Simulation summary

(110) CsCl-type MgSc surface, 7.6-Å-thick slab by GGA-PBEsol → density of states within about 0.2 eV of the Fermi level 1.542 states/eV per atom